First-principles data

formula  space group  system  theory  remark  result
tetragonal Sr2IrPt3In4  P-4m2, #115  at p = 6 GPa  DFT-r2SCAN  -  V/N 21.6 Å3/atom
tetragonal ZrHfCu  P4/nmm, #129  -  DFT-PBEsol  -  heat of formation -0.15 eV/atom
tetragonal Fe8Ag  I4/mmm, #139  -  DFT-PBEsol  -  mean density of states in a window of roughly ±0.2 eV centred on E_F 1.024 states/eV per atom; DOS spin polarization near E_F -18.80 %; maximum local spin moment 2.476 μB
trigonal V2SnO6  P-31m, #162  NSP calculation  WC  doubtful: it includes the strain energy of another functional's geometry  ΔE with respect to the FM-initialized state 49.57 meV per V atom
rhombohedral Ag3GeF7  R3m, #160  -  DFT (LDA)  -  electron band mass 0.44 mₑ
orthorhombic Ru6Cd5P  Immm, #71  -  HISS  -  net magnetic moment μ 0.59 Bohr magnetons per atom
tetragonal CrFe3  P4/mmm, #123  -  DFT-PBEsol  -  density 8.336 g/cm³; nearest-neighbor distance averaged over all atoms 2.421 Å; cell length a 2.789 Å; unit-cell edge length c 5.623 Å; shortest interatomic distance involving Fe 2.420 Å
B2 IrAl  Pm-3m  +1.5% uniaxial strain along [001]  PET-OMAD-S (machine-learned potential)  -  V/N 13.4 Å3/atom